Computed values

Calculations on Sn7Ge6Si3 (Pm) with r2SCAN+rVV10 yield a formation energy of 0.09 eV per atom.